Relaxed structures from a DFT study of an ordered monolayer of the carboxylic acid C5H10O2 (R-COOH → RCOO* + H*, R = butyl, H* on a surface anion) on bare α-Al2O3(0001)

They can include metastable forms, forms that only their symmetry keeps from distorting, and reference structures, such as a clean host or a free molecule. Many lattices were held, and may come from another functional. Learned potentials proposed many of the starting structures, and made any amorphous part.

A slab (24 Al, 10 C, 20 H and 40 O atoms), relaxed in rev-vdW-DF2 with the first 15 atoms held:
94
Lattice="1.7966 12.4468 0 -4.4914 1.5559 0 0 0 36" pbc="T T F"
Al -4.49 1.556 1
Al -0.897 4.668 1
Al -1.796 9.335 1
O -1.574 0.59 1.137
O -3.192 2.625 1.137
O -0.621 3.009 1.137
O -2.472 5.258 1.137
O 0.401 5.737 1.137
O -1.519 7.677 1.137
O 1.121 8.369 1.137
O -0.498 10.404 1.137
O -2.417 12.344 1.137
Al -3.592 4.149 2.002
Al 0.001 7.261 2.002
Al -0.897 11.929 2.002
Al -1.795 2.07 2.316
Al -2.694 6.739 2.291
Al 0.898 9.861 2.296
O -0.209 1.618 3.322
O -2.196 3.667 3.321
O -3.864 5.605 3.316
O -1.116 6.277 3.283
O -3.1 8.327 3.279
O -0.295 8.712 3.268
O -2.017 10.973 3.287
O 0.51 11.455 3.307
O -1.178 13.382 3.313
Al -1.809 9.349 4.145
Al -0.895 4.665 4.201
Al -2.687 13.997 4.223
Al -0.011 7.279 4.594
Al -3.579 4.13 4.661
Al -0.894 11.927 4.652
O -1.539 7.845 5.442
O -3.185 9.792 5.435
O -0.66 10.263 5.445
O -1.404 0.489 5.546
O -0.601 3.245 5.501
O -2.261 5.18 5.544
O 0.141 5.67 5.519
O -3.356 2.489 5.564
O -2.404 12.572 5.557
Al -2.798 6.776 6.307
Al -1.728 2.115 6.473
Al 0.897 9.827 6.465
Al -1.75 9.267 6.697
Al -0.867 4.68 6.887
Al 1.739 12.418 6.862
O -2.229 10.775 7.529
O -3.755 5.778 7.613
O -2.819 8.112 7.602
O -0.26 8.868 7.602
O -0.387 1.535 7.678
O -2.031 3.554 7.665
O 0.608 11.304 7.721
O -1.233 13.44 7.96
Al -3.598 4.146 8.222
O -0.958 6.209 8.176
Al 0.405 7.469 8.343
Al -0.983 11.644 8.318
H -1.838 6.516 8.495
H -2.891 1.545 8.808
O 1.155 8.116 9.919
O -3.395 4.248 10.01
O -1.545 11.113 10.011
O -2.579 2.168 10.326
C -2.61 10.564 10.486
C -2.656 3.374 10.647
H 0.812 11.401 11.173
H -0.776 3.92 11.355
H -2.35 5.98 11.364
C -1.805 3.932 11.77
H -2.028 12.946 11.794
C -3.017 11.015 11.865
C 1.452 10.991 11.975
H 0.494 9.02 12.104
C -2.169 5.338 12.244
H -1.509 0.951 12.539
H -0.146 6.029 12.541
H -1.792 3.208 12.601
H -2.284 10.603 12.585
H -1.689 8.035 12.728
H -3.125 5.307 12.798
C -1.089 5.977 13.117
H 0.084 0.988 13.322
C 0.924 11.475 13.324
C -0.928 0.554 13.387
H -0.087 11.059 13.495
C -1.48 7.378 13.591
H -0.879 5.333 13.991
H 1.56 11.079 14.139
H -2.393 7.348 14.208
H -0.683 7.847 14.189
H -1.389 0.908 14.323
